According to rev-vdW-DF2, PtNi₃Ge₂ (P4mm, #99) has a calculated band gap of 0.00 eV.
At the mBEEF level, MnFe₂Sn₃ (Cmmm, #65) shows a magnetic moment of 1.19 μB/atom.
At the DFT (PBEsol) level, Cd₂Mg₄S₅Se (R3m, #160) shows a lowest optical phonon at the zone centre (negative if imaginary) of 28.20 cm⁻¹, a mean electronic relative permittivity of 4.889 and a long-wavelength refractive index (mean over directions) of 2.211.
According to DFT (PBEsol), MgZr₂N (R3̄m, #166) has a formation energy of -0.97 eV/atom.
According to HSE06 hybrid DFT, Fe3PbSn2 (P6/mmm) (remark: not the ground state; doubtful) has an elastic constant C44 of 30.44 GPa, a Poisson's ratio (Hill average) of 0.254, a longitudinal speed of sound in a polycrystal of 3.899 km/s, a transverse speed of sound in a polycrystal of 2.240 km/s and an elastic Debye temperature of 273.4 K.
According to DFT (PBEsol), ordered PbGe₀.₅Sn₀.₅ (P3m1, #156) (-1.6% isotropic strain within the (0001) plane) has a calculated band gap of 0.00 eV.
According to MS1, NaAu₃TiTe₄ (P4̄3m, #215) has a formation energy of -0.50 eV/atom.
At the DFT (PBEsol) level, BaSr₂Sb₂ (P3̄m1, #164) shows a hole mass (harmonic mean over directions) of 0.247 m_e, a shear modulus (Hill average) of 14.93 GPa, a Young's modulus (Hill average) of 38.29 GPa, an elastic constant C11 of 58.16 GPa and an elastic constant C12 of 23.44 GPa.
According to PET-MAD-S 1.6 (machine-learned potential), Ba2CuPdSn6 (Amm2) has a formation energy of -0.56 eV/atom.
According to DFT (PBEsol), ordered Mg₀.₅Zn₀.₅O (Cmmm, #65) (remark: without LO-TO splitting) has a highest zone-center phonon of 590 cm-1.
According to AM05, Ti₃NbC₂ (R3̄m, #166) (remark: doubtful: it includes the strain energy of another functional's geometry) has a formation energy of -0.65 eV/atom.
According to HSE06 hybrid DFT, TiTa₂V₃N₆ (P3m1, #156) (fixed TiTa₂Nb₃N₆ cell) has a density of states within about 0.4 eV of the Fermi level of 0.097 states/eV per atom, a spin polarisation near the Fermi level of -13.75 % and a largest spin moment on one atom of 0.674 μB.